Simulation summary

## ZnO(10-10) (wurtzite, clean surface), surface O atom (bonded to 3 Zn, and to Ti of the adsorbate; 1.1 Å below the adsorbate-free surface's top heavy atom; one of 3 alike) beside the adsorbed product of the step TiCl3* → TiCl2* + Cl* (earlier: TiCl4 dissociates at its bond to Cl), surface coverage 0.75 nm⁻²
r²SCAN+rVV10 results
remark: the product may have lower forms
shortest O–Zn bond length: 1.97 Å
largest bonded O–Zn distance: 2.11 Å
O–Ti(ads) bond length: 1.93 Å